Nitrogen at the oxygen position (N$_\text{O}$) in Li$_{8}$HfO$_{6}$ in No. 148 (16.7% N) was studied in DFT-PBEsol, where its theoretical width of the largest electronic gap close to E$_{F}$ equals 3.809 eV and its theoretical gap between the highest occupied and lowest unoccupied levels equals 0.269 eV.
zinc-blende SiGe was studied in rSCAN, where its theoretical electronic band gap equals 0.8 eV. Experiment gives Si0.5Ge0.5 (alloy, amorphous) an optical gap of 1.45 eV (film, hydrogenated a-Si,Ge:H, about 50 at.% Ge, glow discharge, Tauc plot).
WMoSe4 in Pmmn was studied in PET-OMat-S+D3(BJ) (machine-learned potential), where its cell volume per atom equals 20 A^3/atom.
trirutile magnesium tantalate(100) (4.7 Å film) was studied in DFT-PBEsol, where its ⟨d$_{NN}$⟩ equals 1.883 Å, its distance between the top and bottom atomic planes of the slab equals 4.401 Å and its minimum interatomic distance equals 1.816 Å.
Within r2SCAN+rVV10+SOC, fluorite-type strontium chloride(111) (12.0 Å film) is found to have an IP of 7.6 eV.
The (101) surface of Pt2Si in I4/mmm (13.1 Å film) was studied in MACE-MPA-0 (machine-learned potential) (remark: doubtful), where its surface energy per unit area equals 1.4 J m⁻².
A neutral vanadium vacancy (Vac$_\text{V}$) in Mg$_{2}$BiVO$_{6}$ in No. 62 (40-atom cell) was studied in hybrid DFT (HSE06), where its theoretical gap between the highest occupied and lowest unoccupied levels equals 2.412 eV, its total spin moment per cell equals 1 μB and its max. atomic spin moment m$_{s}$ equals 0.493 μB.
Within DFT-PBE, Zr$_{2}$TiC$_{3}$ in No. 71 is found to have a cell volume per atom of 12 A^3/atom.
A neutral Ga vacancy in GaS in R-3m (under +2.4% of biaxial strain in the (0001) plane, 52-atom cell, S-rich) was studied in PBE+D3(BJ), where its ΔE$_{f}$ equals 1.1 eV.
Within PET-OMAD-S (machine-learned potential), aluminum at the hafnium position (Al$_\text{Hf}$) in HfPtS$_{2}$Se$_{2}$ in No. 44 (1 in 4) is found to have a substitution energy of 1.8 eV.
Within DFT (r2SCAN), Cu$_{3}$TaSeS$_{3}$ in No. 160 is found to have a theoretical electronic band gap of 2.0 eV.
beta-quartz silica was studied in DFT-PBEsol, where its average electron effective mass equals 0.52 m_0. In the lab, SiO2 (amorphous) shows an electron mass of 0.5 m_e (film, tunnelling effective mass, thermally grown thin oxide, Fowler-Nordheim tunnelling).
Bismuth at the lead position (Bi$_\text{Pb}$) in Pb$_{2}$SnS$_{3}$ in No. 164 (1 in 8) was studied in PW91 (remark: doubtful: it includes the strain energy of another functional's geometry), where its substitution energy equals 1.1 eV.
Within RPBE, TlGaSe$_{2}$ (thallium gallium diselenide) in No. 140 is found to have an average electron effective mass of 0.35 m_0.
Ga6NP2As3 in Cm was studied in DFT (r2SCAN), where its cell volume per atom equals 20 A^3/atom.
Within r2SCAN+D3(BJ), W2MoS6 in Cm is found to have a lattice parameter a of 12.47 Å, a b of 3.171 Å, a unit-cell parameter c of 9.576 Å, a density of 6.758 g/cm³, a ⟨d$_{NN}$⟩ of 2.401 Å and an interaxial angle β in the conventional cell of 121.6 °.